Simulation summary

* aqueous equilibrium [Cu(H2O)6]²⁺ + P2O7⁴⁻ ⇌ [Cu(P2O7)(H2O)4]²⁻ + 2 H2O, ligand, in any protonation state: pyrophosphate: ωB97M-V/C-PCM//B3LYP-D4 with no outer waters (remark: the same calculation in ωB97M-V/SMD missed its lab check) log₁₀ K_bind (25 °C) 46.4
* reaction of [Hg(H₂O)₆]²⁺ with C₃H₃N₂⁻ in water to give [Hg(C₃H₄N₂)(OH)(H₂O)]⁺ and 4 H₂O, ligand, in any protonation state: imidazole: DLPNO-CCSD(T)/CBS//B3LYP-D4 plus ωB97M-V/SMD solvation with no outer waters (remark: the same calculation in ωB97M-V/SMD missed its lab check; the method's mean absolute error on like measurements is 9.5 log units) log₁₀ K_bind (25 °C) 36.0